DFT results

Nb5Te4 in I4/m
functional: r2SCAN+rVV10
formation energy: -0.5 eV/atom

BiMgSrSb in P4/nmm
functional: DFT (r2SCAN)
formation energy: -0.8 eV/atom

BiGeSbO6 in P312
functional: hybrid DFT (HSE06)
formation energy: -1.5 eV/atom

Ag5(PO4)Te in P4/nmm
functional: hybrid DFT (HSE06)
formation energy: -0.9 eV/atom

AuSrSF in Cmme
functional: r2SCAN+rVV10
formation energy: -2.3 eV/atom

SbAsO3 in Pca21
functional: r2SCAN+rVV10
formation energy: -1.4 eV/atom

AuCsCl3 in P2/m
functional: rev-vdW-DF2
formation energy: -1.2 eV/atom

GaPH2Cl2 in Imm2
functional: r2SCAN+D4
formation energy: -0.7 eV/atom

BiPbRb in Imm2
functional: r2SCAN+rVV10
formation energy: -0.4 eV/atom

LaPbTe2I in Pmm2
functional: HSE06+D3
formation energy: -1.2 eV/atom

ZrAs in Fm-3m
functional: DFT-PBE
formation energy: -1.1 eV/atom

Li2Sn2S3 in R-3m
functional: hybrid DFT (HSE06)
formation energy: -0.8 eV/atom

IrHfGe in P-62m
functional: DFT (r2SCAN)
formation energy: -0.9 eV/atom

Ta2BaS4 in Pbcm, NSP calculation
functional: r2SCAN+rVV10
formation energy: -1.6 eV/atom

HgSO4 in Pmn21
functional: hybrid DFT (HSE06)
formation energy: -1.1 eV/atom
lab value: formation enthalpy = -704 kJ/mol (orthorhombic)

Lu2AsBr2 in P-3m1
functional: rev-vdW-DF2
formation energy: -1.6 eV/atom